{"formula": "dimagnesium stannide", "sg": "P-62m", "case": "(10-10) surface, d_slab = 4.9 Å", "xc": "PET-MAD-S 1.6 (machine-learned potential)", "specific surface energy [J m⁻²]": 0.5}
{"formula": "ordered Zr0.5Ti0.5Si2", "sg": "Amm2", "case": "(010) surface, d_slab = 7.2 Å", "xc": "PBE", "specific surface energy [J m⁻²]": 1.9}
{"formula": "Pd", "sg": "Fm-3m", "case": "(110) surface, 6.9 Å film", "xc": "LDA", "specific surface energy [J m⁻²]": 2.3, "experiment": "Pd (fcc, Fm-3m): mean surface energy = 2.1 J/m²"}
{"formula": "Mn2NiAu", "sg": "P4/mmm", "case": "(110) surface, d_slab = 8.3 Å", "xc": "PBEsol", "remark": "doubtful: it includes the strain energy of another functional's geometry", "specific surface energy [J m⁻²]": 1.6}
{"formula": "ZrVP", "sg": "Pnma", "case": "(100) surface, d_slab = 6.6 Å", "xc": "PET-MAD-S 1.6 (machine-learned potential)", "specific surface energy [J m⁻²]": 2.5}
{"formula": "In", "sg": "Im-3m", "case": "(111) surface, 10.7 Å film", "xc": "PET-MAD-S 1.6 (machine-learned potential)", "specific surface energy [J m⁻²]": 0.4, "experiment": "In (I4/mmm): mean surface energy = 0.63 J/m² (generally measured just below melting point)"}
{"formula": "ThCoSi3", "sg": "I4mm", "case": "(100) surface, d_slab = 10.3 Å", "xc": "PBEsol", "specific surface energy [J m⁻²]": 1.6}
{"formula": "elemental silicon-II", "case": "(001) surface, d_slab = 10.6 Å", "xc": "CHGNet 0.3.0 (machine-learned potential)", "specific surface energy [J m⁻²]": 0.3, "experiment": "Si (Fd-3m): surface energy = 1.23 J/m² ({111} implied)"}
{"formula": "Ga2Al2As3Sb", "sg": "R3m", "case": "(11-20) surface, d_slab = 8.3 Å", "xc": "PET-OMat-S (machine-learned potential)", "specific surface energy [J m⁻²]": 0.5}
{"formula": "aluminium oxide", "sg": "R3m", "case": "(11-20) surface, d_slab = 7.5 Å", "xc": "SCAN", "remark": "doubtful: it includes the strain energy of another functional's geometry", "specific surface energy [J m⁻²]": 1.8, "experiment": "Al2O3 (phase not stated): mean surface energy = 0.905 J/m² (face)"}
{"formula": "Re3N", "sg": "P-6m2", "case": "(11-20) surface, d_slab = 8.4 Å", "xc": "LDA", "remark": "doubtful: it includes the strain energy of another functional's geometry", "specific surface energy [J m⁻²]": 4.2}
{"formula": "Ag2Al5", "sg": "R-3m", "case": "(11-20) surface, d_slab = 4.3 Å", "xc": "SevenNet-0 (machine-learned potential)", "specific surface energy [J m⁻²]": 0.8}
{"formula": "MgCdZn2S4", "sg": "P3m1", "case": "(11-20) surface, d_slab = 5.9 Å", "xc": "PET-OMat-S (machine-learned potential)", "specific surface energy [J m⁻²]": 0.4}
{"formula": "RhCuAl2", "sg": "C2/m", "case": "(010) surface, 4.3 Å film", "xc": "PBEsol", "specific surface energy [J m⁻²]": 1.9}
{"formula": "galena (lead sulphide)", "sg": "Fm-3m", "case": "(110) surface, d_slab = 14.6 Å", "xc": "LDA", "specific surface energy [J m⁻²]": 0.6}
{"formula": "hexagonal WO3", "sg": "P6/mmm", "case": "(11-20) surface, 12.3 Å film", "xc": "PET-OMat-S (machine-learned potential)", "specific surface energy [J m⁻²]": 1.3}
{"formula": "GaAl", "sg": "Aem2", "case": "(100) surface, 9.1 Å film", "xc": "r2SCAN+D3(BJ)", "remark": "doubtful: it includes the strain energy of another functional's geometry", "specific surface energy [J m⁻²]": 1.0}
{"formula": "ordered Ga0.6Al0.4P", "sg": "R3m", "case": "(11-20) surface, d_slab = 3.9 Å", "xc": "PBE", "specific surface energy [J m⁻²]": 0.6}
{"formula": "CaSnO3", "sg": "Pnma", "case": "(001) surface, 5.6 Å film", "xc": "PET-OMat-S+D3(BJ) (machine-learned potential)", "specific surface energy [J m⁻²]": 1.4}
{"formula": "LuF3", "sg": "P-3m1", "case": "(11-20) surface, 3.9 Å film", "xc": "PBE", "specific surface energy [J m⁻²]": 0.1}
{"formula": "FeCoB2", "sg": "Pmn21", "case": "(100) surface, d_slab = 6.0 Å", "xc": "PBE", "specific surface energy [J m⁻²]": 3.0}
{"formula": "TiNbGe2Si2", "sg": "C2", "case": "(100) surface, d_slab = 4.3 Å", "xc": "PBE", "remark": "doubtful: it includes the strain energy of another functional's geometry", "specific surface energy [J m⁻²]": 1.4}
{"formula": "Si2CGe", "sg": "P3m1", "case": "(11-20) surface, 3.4 Å film", "xc": "PBEsol", "specific surface energy [J m⁻²]": 0.5}
{"formula": "CoAl", "sg": "R-3m", "case": "(10-10) surface, 5.4 Å film", "xc": "PBE", "remark": "doubtful: it includes the strain energy of another functional's geometry", "specific surface energy [J m⁻²]": 1.9}
{"formula": "Li2AlGa2As", "sg": "P3m1", "case": "(11-20) surface, 4.3 Å film", "xc": "PBEsol", "specific surface energy [J m⁻²]": 0.7}
{"formula": "Pb3SSe2", "sg": "P-3m1", "case": "(11-20) surface, 4.3 Å film", "xc": "r2SCAN", "remark": "doubtful: it includes the strain energy of another functional's geometry", "specific surface energy [J m⁻²]": 0.2}
{"formula": "MoGeC2", "sg": "P3m1", "case": "(11-20) surface, d_slab = 8.0 Å", "xc": "r2SCAN", "remark": "doubtful: it includes the strain energy of another functional's geometry", "specific surface energy [J m⁻²]": 2.0}
{"formula": "delafossite CuRhO2", "case": "(10-10) surface, d_slab = 4.5 Å", "xc": "MACE-MPA-0+D3(BJ) (machine-learned potential)", "specific surface energy [J m⁻²]": 1.3}
{"formula": "Ir4ZnAlB4", "sg": "C2/m", "case": "(110) surface, d_slab = 11.3 Å", "xc": "PET-OMat-S (machine-learned potential)", "specific surface energy [J m⁻²]": 1.8}
{"formula": "Ge2BiSbTe5", "sg": "Cm", "case": "(010) surface, d_slab = 9.1 Å", "xc": "PBE", "remark": "doubtful: it includes the strain energy of another functional's geometry", "specific surface energy [J m⁻²]": 0.2}
{"formula": "rock-salt LiCl", "sg": "Fm-3m", "case": "(001) surface, 10.3 Å film", "xc": "PW91", "remark": "doubtful: it includes the strain energy of another functional's geometry", "specific surface energy [J m⁻²]": 0.1}
{"formula": "Ti2VC2N", "sg": "I4mm", "case": "(110) surface, d_slab = 6.3 Å", "xc": "PET-MAD-S 1.6 (machine-learned potential)", "specific surface energy [J m⁻²]": 1.6}